Simulation summary

## RaBrF in P4/nmm
r2SCAN results
mass density: 6.51 g cm⁻³
energy above the lowest-energy combination of other phases: -68 meV per atom
cohesion energy: 4.59 eV atom⁻¹

## Pb(OH)Br in Pnma
r2SCAN results
mass density: 6.55 g cm⁻³
energy above the lowest-energy combination of other phases: -35 meV per atom
cohesion energy: 3.51 eV atom⁻¹
experiment: density = 6.721 g/cm³ (rhombic (laurionite-type, bromolaurionite), single crystal, 292 K, printed as specific gravity)

## MgMoTe2Br2 in P3m1
rev-vdW-DF2 results
mass density: 5.65 g cm⁻³
energy above the lowest-energy combination of other phases: 39 meV per atom

## BaMgSbAs in I4/mmm
r2SCAN+rVV10 results
mass density: 5.13 g cm⁻³
energy above the lowest-energy combination of other phases: 12 meV per atom
cohesion energy: 3.52 eV atom⁻¹
DOS at EF: 0.11 per eV per atom